Simulation summary

Calculations on a chalcopyrite copper indium sulfide(110) slab (space group I-42d) (5.8 Å thin film) with PBEsol yield a calculated band gap of 0.87 eV. As measured, bulk CuInS2 (chalcopyrite, I-42d) has a band gap of 1.53 eV (300 K).

Calculations on Y2Lu2N3F3 (space group Pm) with HSE06@PBE yield a calculated band gap of 3.11 eV.

Calculations on a neutral Sc-on-In antisite in Sc2InN3 (space group C2/m) (24-atom cell, from the pure elements) with PBEsol yield a formation energy of -4.61 eV.

Calculations on a neutral indium antisite on the phosphorus site in rocksalt indium(III) phosphide (space group Fm-3m) (supercell size: 32 atoms, chemical potential limit: In-rich) with PET-MAD-S 1.6 (machine-learned potential) yield a formation energy of 0.60 eV.

With r2SCAN, we obtain for S substituting for N in Hf3ZrC2N2 (space group I4/mmm) (1 in 8) a lattice constant a of 4.640 Å, a lattice constant c of 9.253 Å, a mean distance from the doped site to its 6 nearest neighbours of 2.471 Å and a change in volume per atom of 2.880 %.

With PBEsol, we obtain for Ge substituting for Si in orthorhombic TiNiSi (space group Pnma) (1 in 8) a density of states within about 0.4 eV of the Fermi level of 0.531 states/eV per atom.

With PBE+D3(BJ), we obtain for a sheet of BiSbSe2Te (space group R3m) (1 ML) an ionization energy of 5.58 eV.

Calculations on Cu substituting for Mg (site 2 of 2) in MgZn3O4 (space group Cm) (1 in 4) with PBEsol+D3 yield a net spin moment of the cell of 1 μB and a largest spin moment on one atom of 0.557 μB.